| Crystal | System | Functional | Remark | Result |
|---|---|---|---|---|
| cyclo-CH₂CH₂CH₂CHCH adsorbed on W(110) | - | r2SCAN+rVV10//rev-vdW-DF2 | the same calculation in rev-vdW-DF2 missed its lab check | E_ads (negative if bound) -2.31 eV; formation energy w.r.t. CH₄(g) + H₂(g) 3.11 eV |
| atomic O adsorbed on fluorinated bixbyite In2O3(111), with 3.4 bridging F per nm² | coverage 0.56 per nm² | RPBE-D3//r2SCAN+rVV10 | not checked against measurements; a bond of the surface opens | adsorption energy E_ads (negative = exothermic) -1.85 eV; ΔE_ads relative to ½ O₂(g) 1.04 eV |
| SF4 adsorbed on Si(100)-(2×1), with one H on each dimer atom | coverage 0.85 per nm², intact | ωB97M-V//r2SCAN+rVV10 | not checked against measurements; at best metastable, as a reacted form is lower in r2SCAN+rVV10 | adsorption energy E_ads (negative = exothermic) -0.30 eV |
| Al(CH3)Cl2 adsorbed on Mo(111) | - | r2SCAN+rVV10//rev-vdW-DF2 | the same calculation in rev-vdW-DF2 missed its lab check | E_ads (negative if bound) -4.02 eV; energy of formation from Al(s), CH₄(g), HCl(g) and H₂(g) -5.57 eV |
| RuI3 adsorbed on Ru/Si-terminated CsCl-type RuSi(110) | - | optB88-vdW//rev-vdW-DF2 | the same calculation in rev-vdW-DF2 missed its lab check | E_ads (negative if bound) -5.23 eV; ΔEf (vs. Ru(s), HI(g), H₂(g)) -3.82 eV |
| SiBrI3 adsorbed on Si-terminated TiSi(210) (axes b < c < a) | - | r2SCAN+rVV10//rev-vdW-DF2 | the same calculation in rev-vdW-DF2 missed its lab check; an adsorbate has partly split; some starts fell apart, so it may be short-lived | E_ads (negative if bound) -2.20 eV; formation energy referenced to gas-phase HBr, SiH₄, HI and H₂ -5.04 eV |
| TiI₄/C54-TiSi₂(111) (Si-terminated, Si precoverage 8.8 nm⁻²) | 1.36 nm² cell | RPBE//rev-vdW-DF2 | the same calculation in rev-vdW-DF2 missed its lab check on clean surfaces | E_ads (negative if bound) 0.42 eV |
| adsorbed SiHCl₃ on tetragonal MoSi₂(112) (Si termination, 16.9 F/nm² preadsorbed) | 1.24 nm² cell | optB88-vdW//rev-vdW-DF2 | the same calculation in rev-vdW-DF2 missed its lab check on clean surfaces; the surface itself rearranges; may include a further rebuilding of the surface | E_ads (negative if bound) -0.53 eV; adsorption energy relative to that on the clean surface (positive = destabilized) -0.03 eV |
| Al(C2H5)3 adsorbed on Al/Ni-terminated NiAl(110) precovered with 2.1 CH2CHCH2 per nm² | 0.94 nm² cell | RPBE//rev-vdW-DF2 | the same calculation in rev-vdW-DF2 missed its lab check on clean surfaces | E_ads (negative if bound) 0.55 eV; adsorption energy relative to that on the clean surface (positive = destabilized) 0.39 eV |
| H₂ on an otherwise clean Ir(111) surface | coverage 0.98 per nm², intact | rev-vdW-DF2 | the same calculation in r2SCAN+rVV10 missed its lab check; at best metastable, as a reacted form is lower in r2SCAN+rVV10 | adsorption energy E_ads (negative = exothermic) -0.05 eV |
| NiCp2 adsorbed on fluorinated monoclinic HfO2(-111), with 18.3 F per nm² | coverage 0.76 per nm², intact | HSE06-D3//r2SCAN+rVV10 | not checked against measurements; the surface is metastable, as it has a lower form; a bond of the surface opens | adsorption energy E_ads (negative = exothermic) -0.75 eV |
| SiMe3Cl adsorbed on 4H-SiC(0001), with one OH on each top Si atom | coverage 1.02 per nm², intact | ωB97M-V//r2SCAN+rVV10 | not checked against measurements; an idealized termination | adsorption energy E_ads (negative = exothermic) -0.44 eV |
| adsorbed HBr on clean AlN(101̄0) | coverage 1.08 per nm², intact | HSE06-D3//r2SCAN+rVV10 | not checked against measurements; at best metastable, as a reacted form is lower in r2SCAN+rVV10 | adsorption energy E_ads (negative = exothermic) -0.83 eV |
| N2H4 adsorbed on bare α-quartz SiO2(0001), closed by siloxane bridges | coverage 0.70 per nm², intact | rev-vdW-DF2//r2SCAN+rVV10 | not checked against measurements | adsorption energy E_ads (negative = exothermic) -0.33 eV |
| H2O adsorbed on bare Rh(111) | coverage 1.01 per nm², intact | vdW-DF2 | the same calculation in r2SCAN+rVV10 missed its lab check | adsorption energy E_ads (negative = exothermic) -0.37 eV |
| CH3NH2 adsorbed on N/Ti-terminated TiN(100) | - | optB88-vdW//rev-vdW-DF2 | the same calculation in rev-vdW-DF2 missed its lab check | E_ads (negative if bound) -1.08 eV; reaction energy to form it from the gases CH₄, NH₃ and H₂ -0.05 eV |